Calculated properties

AlRh (space group Cmmm) by DFT (PBEsol) -> DOS within ~0.4 eV of E_F 0.340 states/eV per atom, ħω_p (directional average) 4.898 eV, direction-averaged ρλ 17.06 10⁻¹⁶ Ω m²
Cu2SnTe3 (space group Cm) by r2SCAN meta-GGA -> DOS within ~0.4 eV of E_F 0.169 states/eV per atom
HfZrTiTe₃S₃ (space group P1) by SCAN+rVV10 -> DOS within ~0.4 eV of E_F 0.207 states/eV per atom, ΔE_mix vs. R3 HfZrTiS₆ and R3 HfZrTiTe₆ 13.21 meV atom⁻¹
Ti3W3Al2C4 (space group P-3m1) by DFT (PBEsol) -> DOS within ~0.4 eV of E_F 0.419 states/eV per atom, G_VRH 134.1 GPa, isotropic Young's modulus in the Voigt–Reuss–Hill (VRH) scheme 331.0 GPa, stiffness matrix element C11 382.8 GPa, stiffness matrix element C12 130.0 GPa, stiffness matrix element C13 122.2 GPa
Ta5Co (space group P2/m) by DFT (PBEsol) -> DOS within ~0.4 eV of E_F 0.825 states/eV per atom, electron spin polarization in an energy window around E_F 1.64 %, highest Γ-point phonon frequency of the simulation cell 196.8 cm⁻¹, highest spin moment of any atom 0.686 μB
ordered Ti₃Te₁.₅Se₀.₅ (space group Amm2) by rMS-RPBEl -> DOS within ~0.4 eV of E_F 0.741 states/eV per atom
CaYCo₂Ge₂ (space group C2/m) by DFT (PBEsol) -> DOS within ~0.4 eV of E_F 0.820 states/eV per atom
Ti₂AsS₂ (space group C2/m) by HISS -> DOS within ~0.4 eV of E_F 0.474 states/eV per atom
PdZnAs (space group F4̄3m) by HSEsol -> DOS within ~0.4 eV of E_F 0.287 states/eV per atom
TiPd₄ (space group I4/m) by HSEsol -> DOS within ~0.4 eV of E_F 0.626 states/eV per atom
Sr₄ZnAu (space group P4/mmm) by vdW-DF3-opt1 -> DOS within ~0.4 eV of E_F 1.111 states/eV per atom
In10PN (space group P2/m) by r2SCAN meta-GGA (remark: doubtful: the cells may differ in a second way, such as a distortion that only some of them made, so their differences needn't come from the stated change) -> DOS within ~0.4 eV of E_F 0.332 states/eV per atom
LaIr (space group C2/m) by optB88-vdW -> DOS within ~0.4 eV of E_F 0.979 states/eV per atom
BaCaV2Ni2Sb4 (space group C222) by mBEEF -> DOS within ~0.4 eV of E_F 0.545 states/eV per atom, electron spin polarization in an energy window around E_F 8.96 %, highest spin moment of any atom 2.210 μB
La₂Ag₅PtAl₄ (space group Cmmm) by r2SCAN meta-GGA -> DOS within ~0.4 eV of E_F 0.526 states/eV per atom, highest Γ-point phonon frequency of the simulation cell 304.5 cm⁻¹, ΔE_mix vs. P6/mmm LaAg₃Al₂ and P6/mmm LaPt₃Al₂ 9.922 meV atom⁻¹
W₈Al₃B (space group P422) by r2SCAN meta-GGA -> DOS within ~0.4 eV of E_F 0.593 states/eV per atom, highest Γ-point phonon frequency of the simulation cell 577.1 cm⁻¹, ΔE_mix vs. I4/mcm W₂B and I4/mcm W₂Al 43.05 meV atom⁻¹